When the (110) surface plane of orthorhombic Ag2CdSiS2Se2 (space group Fmm2) (8.5 Å thick) is calculated with HSE06, the mean distance to the nearest neighbour is 2.297 Å, the distance between the film's outermost nuclei is 9.388 Å and the shortest distance between two atoms is 2.092 Å.
We ran r2SCAN on the (11-20) surface plane of rhombohedral Y2ScAlO6 (space group R-3) (10.9 Å thick) and found that its mean distance to the nearest neighbour is 1.974 Å, its distance between the film's outermost nuclei is 9.956 Å and its shortest distance between two atoms is 1.816 Å.
When the (0001) surface of Sc4Ir3 (space group R-3m) (14.6 Å film) is calculated with r2SCAN, the mean distance to the nearest neighbour is 2.718 Å, the distance between the film's outermost nuclei is 12.77 Å and the shortest distance between two atoms is 2.681 Å.
When the (100) surface plane of monoclinic Au3InGaSb (space group P2_1/m) (7.7 Å thick) is calculated with r2SCAN, the mean distance to the nearest neighbour is 2.682 Å, the distance between the film's outermost nuclei is 6.787 Å and the shortest distance between two atoms is 2.607 Å.
When the (110) surface plane of orthorhombic PbSn2S2Se (space group Cmc2_1) (5.7 Å thick) is calculated with HSE06, the mean distance to the nearest neighbour is 2.626 Å, the distance between the film's outermost nuclei is 4.230 Å and the shortest distance between two atoms is 2.546 Å.
We ran r2SCAN on the (100) surface plane of orthorhombic ditantalum silicide (space group Pnma) (10.1 Å thick) and found that its mean distance to the nearest neighbour is 2.557 Å, its distance between the film's outermost nuclei is 8.886 Å and its shortest distance between two atoms is 2.481 Å.
When a sheet of TaSn3S4Se4 (space group Pm) (3 layers) is calculated with r2SCAN+D3(BJ), the mean distance to the nearest neighbour is 2.544 Å, the height between the outermost atoms is 15.35 Å and the mean spacing of the layers is 6.074 Å.
We ran r2SCAN on the (010) surface plane of orthorhombic NbCo (space group Pnma) (5.9 Å thick) and found that its mean distance to the nearest neighbour is 2.467 Å, its distance between the film's outermost nuclei is 3.813 Å and its shortest distance between two atoms is 2.457 Å.
We ran r2SCAN on the (0001) surface plane of rhombohedral Ti3Nb2Al2 (space group R-3m) (13.3 Å thick) and found that its mean distance to the nearest neighbour is 2.610 Å, its distance between the film's outermost nuclei is 11.98 Å and its shortest distance between two atoms is 2.557 Å.
We ran r2SCAN on the (110) surface plane of tetragonal ScHfAg4 (space group P4/mmm) (9.9 Å thick) and found that its mean distance to the nearest neighbour is 2.860 Å, its distance between the film's outermost nuclei is 7.705 Å and its shortest distance between two atoms is 2.823 Å.
We ran PBEsol on a (100) film of LaZnAs2 (about 8 Å thick (on the ordered crystal's own axes), with Mg for the outermost Zn) and found that its mean distance to the nearest neighbour is 2.635 Å, its height between the outermost atoms is 7.396 Å and its distance from a replaced site to the nearest atom of the rest of the film is 2.564 Å.
When the (10-10) surface plane of hexagonal Y2RuFe3 (space group P6_3/mmc) (13.1 Å thick) is calculated with PBEsol, the mean distance to the nearest neighbour is 2.594 Å, the distance between the film's outermost nuclei is 11.95 Å and the shortest distance between two atoms is 2.310 Å.